DFT results

| formula | space group | system | functional | remark | result |
|---|---|---|---|---|---|
| amorphous Si3N4 with 4.3 NH2 and 4.3 NH per nm² | - | reaction [C2H3O2]* + Ru(dmbd)(CO)3 → [C2H3O2]Ru(dmbd)(CO)2* + CO (Ru(dmbd)(CO)3 = tricarbonyl(2,3-dimethylbutadiene)ruthenium) at a full inhibitor layer of acetic acid (bound by AcOH + NH2* → C2H3O2* + NH3; 4.3 per nm²), less one molecule per cell,, 1.16 nm² cell | r²SCAN+rVV10 | an unconfirmed saddle; one patch of a glass that a learned potential made; the slab has a lower form | Bader charge of the reacting O atom at the transition state -1.24 e; Bader charge of the reacting Ru atom at the transition state 0.87 e; Bader charge of the reacting C atom at the transition state 1.12 e |
| gaseous RuCpH(CO)2 | - | name: dicarbonyl(cyclopentadienyl)hydridoruthenium | ωB97M-V//ωB97X-D3(BJ) | the ion is at best metastable | C 2p share of the extra electron's orbital in the relaxed anion 39 %; Ru 4d share of the extra electron's orbital in the relaxed anion 31 %; C 2s share of the extra electron's orbital in the relaxed anion 12 %; O 2p share of the extra electron's orbital in the relaxed anion 11 %; share of the extra electron's orbital in the relaxed anion that lies outside the free atoms' occupied shells 8 %; root-mean-square radius of the extra electron's orbital in the relaxed anion 2.2 Å |
| D022 TaPd3 | I4/mmm | - | RPBE | not checked against measurements | electron-phonon coupling constant λ 0.181; transport electron-phonon coupling constant λ_tr (along a) 0.185; transport electron-phonon coupling constant λ_tr (along c) 0.183; logarithmic average phonon energy ω_log 14.3 meV |
| diamond cubic Si | - | boron–nitrogen defect pair (B_Si–N_Si), charge -1, spin 1/2, about C3v symmetry, nucleus: Si with 4 Si at 2.36 Å, 5.59 Å from the atom with the most spin, mean of 3 alike | HSE06 | sensitive to the k-mesh; the isotropic part lacks core polarization | principal ²⁹Si hyperfine value (smallest in size) -27.4 MHz; principal ²⁹Si hyperfine value (middle in size) -27.7 MHz; principal ²⁹Si hyperfine value (largest in size) -32.2 MHz |